DFT results

Crystal & Symmetry & Method & ΔH$_{f}$ [eV atom⁻¹] \\
\hline
Sr2Au2Bi & P4/mbm & DFT-PBE & -0.76 \\
monoclinic strontium lead lutetium oxide (SrPbLu$_{2}$O$_{6}$) & #4 & DFT (r2SCAN) & -2.83 \\